First-principles data

With r²SCAN, we obtain for oxygen-vacancy–hydrogen complex near the interface of an amorphous ZrO2 film on amorphous SiO2 (0.3 Å deep in a-ZrO2, measured from interface 1) (remark: one site in one model; a lower structure may be missing; the passivant doesn't stay bonded at the defect; includes a wider rearrangement of the stack; not checked against measurements) an E_bind (> 0 if bound) relative to interstitial H 4.0 Å into amorphous SiO2, E_F at VBM (a-ZrO2) of 0.89 eV.